Simulation summary

At the DFT (r2SCAN) level, Mg$_{8}$La (I4/mmm) shows a lattice constant a of 9.630 Å, a lattice constant c of 4.824 Å, a density of 2.475 g/cm³, a mean distance to the nearest neighbour of 3.108 Å and a shortest distance between two atoms of 3.041 Å.
According to DFT (r2SCAN), Si on the N site in In$_{5}$N$_{2}$As$_{3}$ (Cm) (1 in 6) has a lattice constant a of 6.910 Å, a lattice constant b of 20.60 Å, a lattice constant c of 4.003 Å, a mean distance from the doped site to its 4 nearest neighbours of 2.554 Å and a change in volume per atom of 3.982 %.
According to DFT (r2SCAN), Ba$_{2}$RuN$_{2}$ (I4/mmm) has a lattice constant a of 4.164 Å and a lattice constant c of 13.09 Å.
According to hybrid DFT (HSE06), KBiSSe (R3m) has a lattice constant a of 4.196 Å, a lattice constant c of 22.73 Å, a density of 5.163 g/cm³, a mean distance to the nearest neighbour of 2.968 Å and a shortest distance between two atoms of 2.864 Å.
At the DFT (r2SCAN) level, Sn substituting for Fe in Fe2Al3Si (Fd-3m) (1 in 8) shows a lattice constant a of 10.87 Å, a mean distance from the doped site to its 12 nearest neighbours of 2.706 Å and a change in volume per atom of 5.841 %.
According to DFT (r2SCAN), IrAg$_{2}$Zn$_{8}$ (Immm) has a lattice constant a of 4.197 Å, a lattice constant b of 6.788 Å, a lattice constant c of 11.49 Å, a density of 9.443 g/cm³, a mean distance to the nearest neighbour of 2.584 Å and a shortest distance between two atoms of 2.555 Å.
According to DFT (PBEsol), Au on the Cu site in Ni$_{2}$CuBi$_{4}$ (P2$_{1}$/m) (1 in 4) has a lattice constant a of 3.919 Å, a lattice constant b of 12.60 Å, a lattice constant c of 6.717 Å, a mean distance from the doped site to its 2 nearest neighbours of 2.518 Å and a change in volume per atom of 1.243 %.
At the DFT (r2SCAN) level, Ga substituting for Zn in La6Ru2Zn (C2/m) (1 in 4) shows a lattice constant a of 10.48 Å, a lattice constant b of 5.298 Å, a lattice constant c of 9.244 Å, a mean distance from the doped site to its 8 nearest neighbours of 3.358 Å and a change in volume per atom of 0.026 %.
According to DFT (r2SCAN), Ir on the Si site in chalcopyrite ZnSiP$_{2}$ (1 in 10) has a lattice constant a of 5.354 Å, a lattice constant c of 10.57 Å, a mean distance from the doped site to its 4 nearest neighbours of 2.269 Å and a change in volume per atom of 0.156 %.
According to DFT (r2SCAN), Ni on the Fe site in YFe$_{2}$SiP (I4mm) (1 in 10) has a lattice constant a of 3.857 Å, a lattice constant c of 9.496 Å, a mean distance from the doped site to its 4 nearest neighbours of 2.279 Å and a change in volume per atom of -0.050 %.
At the DFT (r2SCAN) level, B on the C site (next to 4 Ge) in SnGe$_{5}$C$_{2}$ (Cm) (1 in 8) shows a lattice constant a of 12.12 Å, a lattice constant b of 3.656 Å, a lattice constant c of 6.577 Å, a mean distance from the doped site to its 4 nearest neighbours of 2.126 Å and a change in volume per atom of 0.408 %.
According to hybrid DFT (HSE06), Au on the P site in Mg$_{2}$PN$_{3}$ (Cmc2$_{1}$) (16.7% Au) has a lattice constant a of 9.837 Å, a lattice constant b of 5.616 Å, a lattice constant c of 4.862 Å, a mean distance from the doped site to its 4 nearest neighbours of 2.008 Å and a change in volume per atom of 4.574 %.
According to DFT (r2SCAN), In on the Mg site in MgRh$_{2}$ (Fd$\bar{3}$m) (1 in 8) has a lattice constant a of 7.246 Å, a mean distance from the doped site to its 16 nearest neighbours of 3.044 Å and a change in volume per atom of 0.367 %.
According to DFT (r2SCAN), Nb on the Sc site (site 1 of 3) in Sc$_{7}$P$_{3}$ (P6$_{3}$mc) (1 in 28) has a lattice constant a of 8.937 Å, a lattice constant c of 5.672 Å, a mean distance from the doped site to its 3 nearest neighbours of 2.655 Å and a change in volume per atom of -0.891 %.
At the DFT (r2SCAN) level, Cl on the S site in PtPS (P2$_{1}$3) (1 in 16) shows a lattice constant a of 5.855 Å, a mean distance from the doped site to its nearest neighbour of 2.107 Å and a change in volume per atom of 0.678 %.
According to DFT (r2SCAN), Zr$_{2}$Ti$_{2}$VC$_{5}$ (R$\bar{3}$m) has a lattice constant a of 3.157 Å and a lattice constant c of 38.39 Å.